First-principles data

crystal; system; theory; remark; interatomic distance of the newly created In-S bond in the reaction product [angstrom]
hydroxylated bixbyite In2O3(111), with 3.4 bridging OH per nm²; reaction OH* + H2S → SH* + H2O (surface group's replacement), 1.78 nm² cell; r²SCAN+rVV10; the product isn't quite the equation's; 2.73